When a K(Al) center in AlN (aluminum nitride) (q = -2) is calculated with DFT-r2SCAN (remark: such values missed their lab check, which had only other elements), the initial-state ΔEB(Al 2p) w.r.t. perfect crystal (avg. of 3 atoms at r = 3.1 Å from defect center, lower-valued of 2 site types at this r) is -1.17 eV, the aluminum 2p initial-state chemical shift in binding energy, referenced to the perfect lattice and averaged over the 3 atoms in the higher-valued of 2 distinct sets lying 3.1 Å from the centre of the defect is -0.89 eV, the Al 2p binding-energy shift from the defect-free crystal in the initial-state approximation (average of 6 atoms 3.2 Å from the defect center) is -1.18 eV and the initial-state Al 2p BE shift vs. pristine bulk (one atom, 4.6 Å from defect center) is -0.54 eV.